Within r2SCAN on HSE06 geometries, substitutional vanadium on the silicon site adjacent to an interstitial hydrogen atom in 4H-carborundum (4H polytype, charge -2, spin 1, on the quasi-cubic site of Si, about Cs symmetry, nucleus: C with 3 Si at 1.82 to 1.84 Å and 1 V at 2.07 Å, 2.07 Å from the atom with the most spin) (remark: in a test radical the isotropic part was over 25% off the all-electron value) is found to have a ¹³C Fermi contact term a of -10.3 MHz and an axial component b of the carbon-13 hyperfine tensor (A∥ = a + 2b) of 0.27 MHz.

The germanium–vacancy pair (GeC–VC) in cubic carbon (C) [Fd-3m] (charge +1, spin 1/2, about C2h symmetry, nucleus: C with 4 C at 1.51 to 1.55 Å, 1.51 Å from the atom with the most spin, mean of 4 alike) was studied in HSE06, where its ¹³C Fermi contact term a equals -7.34 MHz, its axial component b of the carbon-13 hyperfine tensor (A∥ = a + 2b) equals 1.76 MHz, its Voronoi spin population of the atom equals 0.005 electrons, its local s-channel spin population (PAW-sphere projection) equals -0.001 electrons and its p-orbital spin population in the atom's PAW sphere equals 0.002 electrons.